| compound | space group | case | method | remark | isotropic aggregate VS [km/s] | ΘD (elastic) [K] |
|---|---|---|---|---|---|---|
| Ti3TaMn4 | C2/m | - | PET-OMat-S (machine-learned potential) | - | 2.798 | 392.2 |
| AgHF2 | P6_3/mmc | - | PBEsol | doubtful: two programs disagree under PBEsol | 0.914 | 129.1 |
| Mn7Co | R-3m | - | r²SCAN | - | 2.775 | 374.9 |
| Li2SnS2Se | Cmc2_1 | - | PBEsol | - | 1.915 | 224.2 |
| CaTiSeO6 | P-31m | - | SevenNet-0 (machine-learned potential) | - | 2.806 | 399.1 |
| Sb2Ga2S5Se | C2 | - | PBEsol | - | 1.839 | 211.6 |
| Na2BaSrB2O6 | C2/m | C2/m order with 60% unlike pairs | SevenNet-l3i5 (machine-learned potential) | - | 2.581 | 362.4 |
| Al7PAs4Sb2 | R3m | - | BEEF-vdW | - | 3.192 | 360.3 |
| YAgCuGa | F-43m | - | PBEsol | doubtful | 1.038 | 135.7 |
| NpOs2 | Fd-3m | - | PBEsol | - | 1.543 | 201.9 |
| SrYFe2O5 | P4/mmm | - | PBEsol | - | 3.589 | 527.4 |
| Y4RuNi3 | I4/mmm | I4/mmm order with 50% unlike pairs | SevenNet-l3i5 (machine-learned potential) | - | 1.899 | 236.0 |
| CoPt7 | Fm-3m | - | LDA | - | 2.141 | 295.5 |
| Mg3ZnSeS2Te | Fmm2 | - | PET-OMat-S (machine-learned potential) | - | 2.388 | 270.1 |
| GaVO4 | Cmmm | - | PBEsol | - | 4.202 | 652.5 |
| Sr2Pd2TeSeO12 | C2 | - | PBEsol | - | 2.988 | 417.4 |
| MgZrPd2 | P6_3/mmc | - | PBEsol | - | 2.304 | 297.2 |
| SrCoGaO6 | P-31m | - | PET-OMat-S (machine-learned potential) | - | 2.091 | 296.7 |
| CoPt5Cu4 | P4/mmm | - | PBEsol | - | 2.262 | 319.9 |
| GaBN2 | R3m | - | r²SCAN | - | 4.824 | 781.2 |
| Ni3Pt4Cu | P4/mmm | - | r²SCAN | - | 2.389 | 336.9 |
| YScTl2Te4 | P2/m | - | r²SCAN | - | 1.806 | 185.2 |
| Rb3K2CuAsP | R-3m | R-3m order with 100% unlike pairs | PBEsol | - | 1.635 | 173.0 |
| KAuCdTe2 | P2/c | - | PBEsol | - | 0.840 | 87.58 |